First-principles data

## Cu (copper) (space group Fm-3m), under equibiaxial tensile strain in the (110) plane, relaxed along the normal
DFT-r2SCAN results
remark: past the first instability in r2SCAN
length of the most stretched Cu–Cu bond at 8% biaxial strain: 2.729 Å
length of the most stretched Cu–Cu bond at 10% biaxial strain: 2.779 Å
length of the most stretched Cu–Cu bond at 12% biaxial strain: 2.830 Å
length of the most stretched Cu–Cu bond at 14% biaxial strain: 2.880 Å
length of the most stretched Cu–Cu bond at 16% biaxial strain: 2.931 Å
length of the most stretched Cu–Cu bond at 18% biaxial strain: 2.982 Å